When an isolated pair of neutral Ge and Cs atoms (lowest electronic state found, relative to the separate atoms) is calculated with scalar-relativistic MP2 (remark: not checked against measurements), the V(r = 2.2 Å) is 2.041 eV, the V(r = 2.4 Å) is 0.710 eV, the V(r = 2.6 Å) is -0.491 eV and the V(r = 2.8 Å) is -1.158 eV.
When an isolated pair of neutral N and Pt atoms (lowest electronic state found, relative to the separate atoms) is calculated with scalar-relativistic r2SCAN (remark: not checked against measurements; lacks spin-orbit coupling, which matters here), the V(r = 0.8 Å) is 141.1 eV, the V(r = 0.9 Å) is 79.38 eV, the V(r = 1 Å) is 44.00 eV, the V(r = 1.1 Å) is 23.10 eV, the V(r = 1.2 Å) is 10.59 eV and the V(r = 1.3 Å) is 3.202 eV.
We ran scalar-relativistic PBE0 on the O + Pb system (two neutral atoms in free space) (zero of energy at infinitely separated atoms, lowest electronic state obtained) (remark: not checked against measurements; lacks spin-orbit coupling, which matters here) and found that its V(r = 0.9 Å) is 126.0 eV, its V(r = 1 Å) is 78.86 eV, its V(r = 1.1 Å) is 48.23 eV, its V(r = 1.2 Å) is 27.59 eV, its V(r = 1.3 Å) is 14.33 eV and its V(r = 1.4 Å) is 5.972 eV.
When an isolated pair of neutral Na and Pd atoms (lowest electronic state found, relative to the separate atoms) is calculated with scalar-relativistic CCSD(T) (remark: not checked against measurements), the V(r = 0.5 Å) is 988.3 eV, the V(r = 0.6 Å) is 554.4 eV, the V(r = 0.8 Å) is 206.4 eV, the V(r = 0.9 Å) is 131.5 eV, the V(r = 1 Å) is 84.25 eV and the V(r = 1.1 Å) is 53.90 eV.